Computed values

PBEsol (partly with r2SCAN force constants) + T-matrix and Boltzmann transport gives the H_i defect in rock-salt MgO (charge +1, no free-carrier scattering, 1e20 defects/cm³) (remark: the same calculation in r2SCAN missed its lab check on dopants that give free carriers; the defect's scattering is probably a little low) a mean phonon relaxation rate due to defect scattering at 2 THz of 1.6 ns⁻¹, a mean phonon relaxation rate due to defect scattering at 3 THz of 10 ns⁻¹, a mean phonon relaxation rate due to defect scattering at 4 THz of 41 ns⁻¹, a mean phonon relaxation rate due to defect scattering at 6 THz of 120 ns⁻¹, a mean phonon relaxation rate due to defect scattering at 8 THz of 83 ns⁻¹ and a mean phonon relaxation rate due to defect scattering at 12 THz of 130 ns⁻¹.

PBE0-D3(BJ) predicts that gaseous BMe3(NH3) has a magnitude of the dipole moment of 4.52 D, a HOMO level of -7.39 eV, a theoretical E_LUMO − E_HOMO of 6.64 eV, a ZPVE of 406.2 kJ mol⁻¹, a standard entropy S° at 298 K of 341 J/(mol K) and a harmonic wavenumber of the most intense infrared absorption of 3055 cm⁻¹.

a mean-field microkinetic model on rev-vdW-DF2 (worse than guessing on published processes) gives the Ru(tmm)(CO)3/O2 thermal ALD process for Ru on Ru(0001) (doses: 10 Pa for 2 s then 100 Pa for 10 s, with 5 s purges, tmm: trimethylenemethane) (remark: this model missed its lab check; the model has no sink for the precursor's carbon, so any that stays limits growth; rests on which adsorbates are assumed to crowd each other; the precursor may go on decomposing, so the real window may end far lower; the film may be impure) an ALD window lower temperature limit, 50–400 °C scan of 100 °C.

rev-vdW-DF2 predicts that cyclic C(CH2CH3)CH2CH2CH2CH adsorbed on Si-terminated NiSi2(111) has a ΔE_ZPE,ads of 0.02 eV, a net QTAIM charge on the adsorbate of -1.10 e, a change in work function due to adsorption of one adsorbate per 1.15 nm² of -0.50 eV and a highest harmonic vibrational frequency of the adsorbate of 3009 cm⁻¹.

r2SCAN with HSE06 band edges predicts that As on Ti's site in anatase TiO2 [I41/amd] (with the pure elements as reservoirs) (remark: not checked against measurements) has a midgap formation energy of 5.68 eV and a preferred defect charge q with the electron chemical potential at mid-gap of 1 e.

ωB97M-V//ωB97X-D3(BJ) gives the gas-phase ion-pair formation e⁻ + MoO2H2 → MoO2H⁺ (rearranged) + H⁻ + e⁻ (remark: not checked against measurements; unsure, as CCSD(T) disagrees) a thermodynamic energy threshold E_thr at 0 K of 10.01 eV.

PBEsol gives HfO2 [No. 14] (baddeleyite structure, axes a < b < c, β = 100°) an a-axis lattice constant of 5.096 Å, a lattice parameter b of 5.178 Å, a lattice parameter c of 5.265 Å and a β of 99.64 deg.

HSE06 on r2SCAN geometries gives a hydroxyl's O at interstitial H (charge -1; with two electrons trapped on metals) in non-crystalline In–Ga–Zn oxide with [In]:[Ga]:[Zn] = 5:1:3 (remark: such values missed their lab check; a learned potential made the glass; most sites may ionize in a larger cell; some sites aren't minima in HSE06; most sites include a lasting rearrangement of the glass; most sites are probably less stable than at charge +1) a mean magnitude of the ¹⁷O quadrupolar coupling constant C_Q over 16 sites of 4.63 MHz, a lowest absolute value of C_Q(¹⁷O) across 16 sites of 1.78 MHz, a highest absolute value of C_Q(¹⁷O) across 16 sites of 6.46 MHz, a site-to-site variation in the absolute ¹⁷O quadrupole coupling constant C_Q (1σ, 16 sites) of 1.11 MHz, a mean abs(C_Q) of ¹⁷O bonded to 2 In and 1 Zn (6 sites) of 4.46 MHz and a size of the quadrupole coupling C_Q of ¹⁷O (mean over the 3 sites where it's bonded to 3 In) of 4.74 MHz.

ωB97M-V//ωB97X-D3(BJ) predicts that the gas-phase dissociative electron attachment e⁻ + Hf(EtCp)(NMe2)3 → Hf(NMe2)3 + EtCp⁻ (remark: not checked against measurements) has a thermodynamic energy threshold E_thr at 0 K of 2.79 eV.

PBE0-D3(BJ) on r2SCAN+rVV10 geometries gives the reaction Si-O + H2O → Si-OH + H-O of one molecule with one Si-O bond in HfSiO4 in non-crystalline form (mean over 3 typical bonds) (remark: the same calculation in r2SCAN+rVV10 missed its lab check on reaction energies; a learned potential made the glass; the search is unsure in glasses with a metal; at some sites the attacked bond doesn't fully break) a reaction energy ΔE referenced to the isolated molecule and the bare glass, negative if favorable of 0.22 eV.

optB88-vdW//r2SCAN+rVV10 predicts that the reaction [C2H5O]* + MoCl5 → Cl* + [C2H5O]MoCl4 at a full inhibitor layer of ethanol (bound by EtOH + OH* → C2H5O* + H2O; 3.4 per nm²) on amorphous MoO3 surface bearing 4.1 OH groups per square nanometer, a model of the native oxide on Mo metal (1.46 nm² cell) (remark: not checked against measurements; from a constrained structure, not a true saddle; one patch of a glass that a learned potential made; the products lie above the transition state) has an energy of the transition state with respect to the separated reactants of -0.93 eV.

r2SCAN + spin-orbit coupling predicts that CaAu [Cmcm] (r2SCAN structure, axes a < c < b) has an areal ballistic conductance for transport normal to the (001) plane of 0.616 ×10¹⁵ S/m², an areal ballistic conductance for transport normal to the (100) plane of 0.394 ×10¹⁵ S/m², an areal ballistic conductance for transport normal to the (010) plane of 0.472 ×10¹⁵ S/m², an areal ballistic conductance for transport normal to the (110) plane of 0.414 ×10¹⁵ S/m², an areal ballistic conductance for transport normal to the (101) plane of 0.560 ×10¹⁵ S/m² and an areal ballistic conductance for transport normal to the (011) plane of 0.601 ×10¹⁵ S/m².

rev-vdW-DF2 with spin-orbit coupling predicts that an antiparallel bilayer of WSi2N4 in AbBcBbA CbBaBbC stacking (sites lettered from the bottom, anions in capitals) (remark: not checked against measurements) has a theoretical energy gap of 2.0 eV.

r2SCAN+rVV10 gives the band of the O-H stretch of OH bonded to Hf (the 2nd highest in wavenumber of 3 such; one mode per cell) at the reacting site before the step Hf-O-H* + SiH3(NiPr2) → Hf-O-SiH3* + HNiPr2 (earlier: HfCl4 binds at O-H and loses Cl as HCl, then H2O replaces the grafted group's Cl with OH, releasing HCl (three times)) on (101) surface of α-cristobalite SiO2 with 4.9 Q³ silanols/nm² (1.6 nm² cell) (remark: not checked against measurements) an infrared intensity I_⊥ (per cell, field perpendicular to the surface plane) of 0.5 km/mol.

rev-vdW-DF2 gives the reaction Ir(CH3)F5* + H* → IrF5* + CH4* on the Al/Ir-terminated IrAl(110) surface (remark: this method puts whole depositions too far uphill) a ΔE_rxn (species adsorbed separately) of -1.19 eV.

scalar-relativistic Hartree-Fock gives the As–Au pair (neutral atoms, isolated) (lowest electronic state found, head-on collision, by centre-of-mass energy) (remark: not checked against measurements) a classical turning point at 1000 eV of 0.685 Å and a classical turning point at 3000 eV of 0.505 Å.

r2SCAN+rVV10 gives ZnO (wurtzite), Ca content 25% of cation sites ((0001) film at 0% biaxial strain, one quasi-random Zn36Ca12O48 cell) (remark: this method missed its lab check) a high-frequency dielectric constant perpendicular to the c axis of 3.94 and an ε∞ (E ∥ c) of 3.95.

PBE0-D3(BJ)//ωB97X-D3(BJ) gives the polar dissociation of an isolated YCl2(SH) molecule to YCl2⁺ and SH⁻ by electron impact (remark: not checked against measurements) a thermodynamic energy threshold E_thr at 0 K of 8.36 eV.

HSE06 gives interstitial O near the interface of amorphous HfO2 on amorphous InGaZn4O7 (1.9 Å into the amorphous HfO2 from interface 1, bonded to 2 Hf + 1 O at charge +2, bonded to 4 Hf at charge -2) (remark: one site in one model; a metastable level; this method missed its lab check; includes rebonding) an ε_vert(-1→-2) − E_VBM(a-InGaZn4O7) of 3.11 eV, a lattice relaxation energy following the vertical -1 → -2 transition of 1.71 eV and a configuration coordinate displacement ΔQ for the -1/-2 transition of 5.2 amu^½ Å.

LDA gives TiO2 (anatase, 16 f.u.) with 2 of the Ti sites occupied by Lu and 1 of the O sites vacant (lowest arrangement found, stress-free, space group Pm, the ideal anatase cell's axes a ≤ b, single domain at 0 K and fixed strain) (remark: the same calculation in r2SCAN+rVV10 missed its lab check; functionals disagree on whether it's polar; the cell is polar, so this may be a frozen ferroelectric's response) a smallest principal value of the zero-frequency dielectric tensor of 21.9, an intermediate principal static relative permittivity of 75.4 and a maximum static dielectric eigenvalue ε_max of 96.1.

rev-vdW-DF2 gives the band of the Ge-H stretch of GeH bonded to two Ge (one mode per cell) at the reacting site after the step H* + H* → H2(g) (with both atoms from the first of two neighbouring top atoms that aren't dimerised (GeH-H and GeH-H); each site atom also has an outer H) on H/Ge(001)-(2×1) (2.6 nm² cell) (remark: the product may have lower forms) an average length of the stretching bonds of 1.558 Å.

LAK + Landauer transport predicts that the Σ3(22-1)/(001)[1-10] asymmetric tilt GB in bcc Mo (remark: the same calculation in r2SCAN missed its lab check) has an ASR (area-specific resistance) of 1.01 fΩ m², an average electron reflection coefficient, incident from the (22-1) grain of 53.4 %, an average electron reflection coefficient, incident from the (001) grain of 55.2 % and a Landauer conductance per unit cross-sectional area of 0.5360 ×10¹⁵ S/m².

PW6B95-D3(BJ)//ωB97X-D3(BJ) predicts that the product complex of the gas-phase protolysis Ni(CH2CHCH2)Cp + HI → NiCpI + CH3CHCH2 (singlet) (remark: not checked against measurements) has a 298 K enthalpy referenced to the isolated reactants of -122.4 kJ mol⁻¹.

r2SCAN+rVV10//rev-vdW-DF2 gives C2H6* → C2H5* + H* on the Al-terminated RuAl(100) surface (remark: the same calculation in rev-vdW-DF2 missed its lab check) a forward barrier E_a,fwd, referenced to the adsorbed reactant of 1.44 eV and an E_TS − E(gas-phase reactant) of 1.23 eV.

PBE0-D3(BJ)/SMD//B3LYP-D4 with no outer waters gives the aqueous conversion of [CeF2(H2O)6]⁺ (dodecahedral, doublet) to [CeF2(H2O)4]⁺ (octahedral, doublet) (balanced by liquid water) (remark: not checked against measurements) a Gibbs energy change under standard-state conditions at 25 °C of -10.2 kJ mol⁻¹.

r2SCAN+rVV10 gives a 3-atom Ag cluster on Ag(111) (lowest heaped or upright form) a d_min(Ag-Ag) in the cluster of 2.66 Å, a nearest-neighbor distance to a surface Ag atom of 2.75 Å, a Q_Bader of the cluster of 0.03 e, a sum of the Hirshfeld spin moments of the cluster atoms of 0.0 μB and a cluster–support adhesion energy, E_adh (gas-phase cluster fixed in the adsorbed geometry as reference, positive for binding) of 3.99 eV.

r2SCAN+rVV10 gives Si(100)-p(2×2) + 3.4 Br/nm², adsorbed on the bare buckled-dimer surface (1.18 nm² cell) a number of broken back bonds per cell of 0.0.

PBEsol on r2SCAN+rVV10 geometries predicts that TiO2 in the rutile structure with Ce occupying 4 of the Ti sites in 8 formula units (one quasi-random cell, stress-free, space group P1, the ideal rutile cell's axes a ≤ b) (remark: not checked against measurements; the rutile cell is partly reconstructed) has a mean Ti Born charge Z* parallel to a of 5.26 e, a mean Born effective charge Z*_bb of Ti of 5.07 e, a mean Born effective charge Z*_cc of Ti of 6.19 e, a mean Ce Born charge Z* parallel to a of 5.27 e, a mean Born effective charge Z*_bb of Ce of 5.78 e and a mean Born effective charge Z*_cc of Ce of 6.67 e.

r2SCAN+rVV10 gives a cluster of 4 Mo atoms on the clean β-Mo2N(001) surface (lowest form found, unreacted with the surface) (remark: this method missed its lab check; rests on an intact structure that is metastable against reacting with the surface; the slab's magnetism may be an artefact) an adatom detachment energy (one atom, final state an isolated adatom) of 1.74 eV and a fragmentation energy into adsorbed clusters of 2 and 2 atoms of 2.07 eV.

optB88-vdW//r2SCAN+rVV10 predicts that the reaction Ru(dmbd)(CO)3 → Ru(dmbd)(CO)2* + CO (Ru(dmbd)(CO)3 = tricarbonyl(2,3-dimethylbutadiene)ruthenium) on amorphous Al2O3 film surface with an areal OH density of 7.2/nm² (1.11 nm² cell) (remark: not checked against measurements; one patch of a glass that a learned potential made; the slab has a lower form) has a reaction energy from the separated reactants to the adsorbed products of -0.09 eV, a ΔE_rxn (separated reactants → separated products) of 0.14 eV and an E_des of the gaseous product of 0.23 eV.

RPBE-D3//r2SCAN+rVV10 predicts that NF3 on clean Si0.5Ge0.5(100)-p(2×2) with buckled dimers (coverage 0.82 per nm², reacted: split into NF (on Ge and Si), F (on Si) and F (on Ge), 2 F-N bonds opened) (remark: the same calculation in r2SCAN+rVV10 missed its lab check; one random arrangement of the alloy; other products may be lower) has a reactive adsorption energy E_ads vs. gas-phase adsorbate (more negative = stronger binding) of -6.79 eV.

PBEsol gives an anatase cell of 8 TiO2 units with 4 Sc and 4 Sb occupying Ti positions (lowest arrangement found, stress-free, space group I-4m2, the ideal anatase cell's axes a ≤ b, single domain at 0 K and fixed strain) (remark: the same calculation in r2SCAN+rVV10 missed its lab check) a directionally averaged static relative permittivity ε_r of 10.4, an ε_a(0) of 11.2, a static dielectric constant along b of 11.2 and a total (ionic + electronic) dielectric constant in the c direction of 8.71.